(10-10)-oriented In4Mg7 surface [No. 187]
functional: the study of adsorption in BEEF-vdW (on RPBE's structures)
spread of the adsorption energy of Cl over BEEF-vdW's ensemble: 0.29 eV

(010)-oriented CTaTi3 surface [No. 12]
functional: the study of adsorption in BEEF-vdW (on RPBE's structures)
spread of the adsorption energy of Cl over BEEF-vdW's ensemble: 0.19 eV

(0001)-oriented LiNi2S2 surface [No. 164]
functional: the study of adsorption in BEEF-vdW (on RPBE's structures)
spread of the adsorption energy of Cl over BEEF-vdW's ensemble: 0.22 eV